{"formula": "Ti2Si3C5", "sg": "P3m1, trigonal", "xc": "MACE-MPA-0 (machine-learned potential)", "K0 [GPa]": 168}
{"formula": "GeSSe", "sg": "P1, triclinic", "xc": "PET-OMat-S+D3(BJ) (machine-learned potential)", "K0 [GPa]": 22}
{"formula": "Pb2OsLiO6", "sg": "Fm-3m, cubic", "xc": "MACE-MPA-0 (machine-learned potential)", "K0 [GPa]": 76}
{"formula": "gamma-Ni", "xc": "revPBE", "K0 [GPa]": 180, "lab value": "bulk modulus 188 GPa (fcc, 0 K)"}
{"formula": "antiperovskite AuRb3O", "xc": "PW91", "K0 [GPa]": 16}
{"formula": "Hf5As5O2", "sg": "C2/m, monoclinic", "xc": "MACE-MPA-0 (machine-learned potential)", "K0 [GPa]": 123}
{"formula": "ZnCdS2", "sg": "P3m1, trigonal", "xc": "DFT (PBEsol)", "K0 [GPa]": 68}
{"formula": "Hg2Ag3Eu", "sg": "Cmmm, orthorhombic", "xc": "SevenNet-0 (machine-learned potential)", "K0 [GPa]": 59}
{"formula": "CdHgSeTe", "sg": "Pmm2", "xc": "Stillinger-Weber (force field)", "K0 [GPa]": 47}
{"formula": "AlTaN2", "sg": "P-6, hexagonal", "xc": "PET-OMat-S (machine-learned potential)", "K0 [GPa]": 233}
{"formula": "Co3Ag", "sg": "Imm2", "xc": "EAM (force field)", "K0 [GPa]": 151}
{"formula": "MgGaAlSe4", "sg": "I-4", "xc": "SevenNet-0 (machine-learned potential)", "K0 [GPa]": 34}
{"formula": "GaTiLa2O6", "sg": "P4/mmm, tetragonal", "xc": "MACE-MPA-0 (machine-learned potential)", "K0 [GPa]": 195}
{"formula": "NaCl-type LuS", "xc": "SevenNet-l3i5 (machine-learned potential)", "K0 [GPa]": 99}
{"formula": "NaLaTi2O6", "sg": "Pmm2", "xc": "DFT (LDA)", "K0 [GPa]": 206}
{"formula": "fcc Ti", "xc": "PET-OMat-S (machine-learned potential)", "K0 [GPa]": 85, "lab value": "Ti (hcp, P63/mmc): bulk modulus 108 GPa"}
{"formula": "TiRu3O8", "sg": "C2/m", "xc": "GFN1-xTB (tight binding)", "K0 [GPa]": 157}
{"formula": "Cd3PSb", "sg": "Cmme, orthorhombic", "xc": "PET-OMat-S (machine-learned potential)", "K0 [GPa]": 41}
{"formula": "Mg4GeHfO8", "sg": "P3m1, trigonal", "xc": "SevenNet-0 (machine-learned potential)", "K0 [GPa]": 99}
{"formula": "ZrY2O5", "sg": "C2/c, monoclinic", "xc": "MACE-MPA-0+D3(BJ) (machine-learned potential)", "K0 [GPa]": 142}
{"formula": "rock-salt HfN", "xc": "PW91", "K0 [GPa]": 273, "lab value": "bulk modulus 306 GPa (rock salt)"}
{"formula": "TiCrN2", "sg": "P4/mmm, tetragonal", "xc": "MACE-MPA-0 (machine-learned potential)", "K0 [GPa]": 210}
{"formula": "ZnY4P4O", "sg": "P-43m, cubic", "xc": "SevenNet-0 (machine-learned potential)", "K0 [GPa]": 88}
{"formula": "ZnMg3O4", "sg": "R-3m, rhombohedral", "xc": "PET-OMat-S+D3(BJ) (machine-learned potential)", "K0 [GPa]": 167}
{"formula": "TiCoBi", "sg": "F-43m", "xc": "MACE-MPA-0 (machine-learned potential)", "K0 [GPa]": 150}
{"formula": "MoSTe", "sg": "F-43m, cubic", "xc": "CHGNet 0.3.0 (machine-learned potential)", "K0 [GPa]": 22}
{"formula": "NbTa2N3", "sg": "P-6, hexagonal", "xc": "MACE-MPA-0 (machine-learned potential)", "K0 [GPa]": 362}
{"formula": "Au", "sg": "I4/mmm", "xc": "PET-OMat-S (machine-learned potential)", "K0 [GPa]": 138, "lab value": "Au (Fm-3m): bulk modulus 173.2 GPa (298 K, isothermal)"}
{"formula": "AuTi3C", "sg": "Pm-3m, cubic", "xc": "DFT (PBEsol)", "K0 [GPa]": 187}
{"formula": "Tl3ClBr2", "sg": "P-6m2, hexagonal", "xc": "DFT (PBEsol)", "K0 [GPa]": 22}
{"formula": "Cr4AlS8", "sg": "F-43m", "xc": "PET-OMat-S (machine-learned potential)", "K0 [GPa]": 76}
{"formula": "Mo7Nb", "sg": "Im-3m, cubic", "xc": "MACE-MPA-0 (machine-learned potential)", "K0 [GPa]": 297}